Formula  Space group  Theory  Result
Hf1 N3 Ti1 Zr1  #44  GGA-PBEsol  atomic volume 10.9 Å³/atom
W2S3Te  Pmn21  r2SCAN+rVV10  hole eff. mass (directional harmonic avg.) 0.791 mₑ